reaction Ti(N(CH3)2)(NH)* → Ti(N(CH3)2)* + NH* on N/Ti-terminated TiN(100)
functional: rev-vdW-DF2
remark: the saddle has no imaginary mode on a rigid slab
Ti-N bond length in the transition state (breaking bond): 3.31 Å
Bader charge on the adsorbate in the transition state (net): -0.48 e
E_ZPE(TS) − E_ZPE(IS): -0.04 eV

reaction Ti(N(CH3)2)4* + H* → Ti(N(CH3)2)3* + HN(CH3)2* on Si-terminated C49-TiSi2(021) (axes a < c < b)
functional: rev-vdW-DF2
remark: the saddle is only one stage's, and another may be higher; DFT didn't follow the whole path
Ti-N bond length in the transition state (breaking bond): 2.96 Å
dTS(N-H), forming bond: 1.03 Å
abs(ν_imag) at the TS, rigid slab: 69 cm-1
Bader charge on the adsorbate in the transition state (net): -0.22 e
E_ZPE(TS) − E_ZPE(IS): 0.11 eV

reaction Ti(N(CH3)2)2Cl2* + H* → Ti(N(CH3)2)Cl2* + HN(CH3)2* on Al-terminated Al3Ti(110)
functional: rev-vdW-DF2
Ti-N bond length in the transition state (breaking bond): 3.68 Å
dTS(N-H), forming bond: 1.52 Å
abs(ν_imag) at the TS, rigid slab: 1237 cm-1
Bader charge on the adsorbate in the transition state (net): -1.80 e
E_ZPE(TS) − E_ZPE(IS): -0.11 eV

the reaction Ti(CH3NCH2)(N(CH3)2)* → Ti(N(CH3)2)* + CH3NCH2* on Al-terminated γ-TiAl(110)
functional: rev-vdW-DF2
Ti-N bond length in the transition state (breaking bond): 3.69 Å
abs(ν_imag) at the TS, rigid slab: 34 cm-1
Bader charge on the adsorbate in the transition state (net): -1.46 e
E_ZPE(TS) − E_ZPE(IS): -0.02 eV